{"compound": "TlSmSiSe4", "space_group": "P2_1/m", "method": "r²SCAN+rVV10", "cell volume per atom [Å³ per atom]": 27}
{"compound": "SrAu2SnGe", "space_group": "P4/nmm", "method": "DFT-r2SCAN", "heat of formation [eV/atom]": -0.6}
{"compound": "BaCN2", "space_group": "Pnma", "method": "DFT-r2SCAN", "effective electron mass in the b direction [mₑ]": 0.58, "electron effective mass me* along the c direction [mₑ]": 0.63, "electron effective mass along [100] [mₑ]": 1.1}
{"compound": "Cu5Sn2S7", "space_group": "C2", "method": "DFT-r2SCAN", "sulfur 3p band centre (filled states only, Fermi level at zero) [eV]": -4.09}
{"compound": "Nd5V2O12", "space_group": "P-1", "method": "r²SCAN+U", "total magnetic moment without the 4f contribution [μB per formula unit]": 0.00}
{"compound": "Hf5Ru6Sb", "space_group": "Immm", "method": "DFT-r2SCAN", "unscreened Drude plasma energy [eV]": 2.84, "lowest principal unscreened plasma frequency [eV]": 2.25, "lowest plasmon frequency [eV]": 15.05, "solar absorptance of an opaque sample [%]": 50, "light transmittance τv of a 10 nm layer [%]": 21, "hyperbolic window width [eV]": 0.00}
{"compound": "Cu3TcCl8", "space_group": "C2", "method": "DFT-r2SCAN", "distance between the nearest copper and chlorine atoms [Å]": 2.26, "distance between the nearest technetium and chlorine atoms [Å]": 2.29}
{"compound": "Ca2MnNbO6", "space_group": "P2_1/c", "method": "r²SCAN+U", "net magnetization [μB per atom]": 0.0}